Compound; Case; Functional; Remark; Segregation energy from the film's middle (negative if favorable) [eV per Si]
anatase TiO2 (101) (bulk I41/amd, free-standing slab, 6 cation layers); 1 Si (on Ti) per 39 Å² 2×1 cell, clean faces, dopants in the first cation layer; r2SCAN on r2SCAN+rVV10 geometries; the same calculation in r2SCAN+rVV10 missed its lab check; 0.034
free-standing (100) nanosheet of β-Ga2O3 (C2/m) containing 6 layers of cations; indexed on a 12.2 × 3.0 × 5.8 Å cell, 2×1 cell, bare, doped with 1 Si for Ga and 1 N for O per 35 Å² cell, dopants in the second cation layer; one-shot HSE06 on r2SCAN+rVV10 orbitals and geometries; the same calculation in r2SCAN+rVV10 missed its lab check; -0.139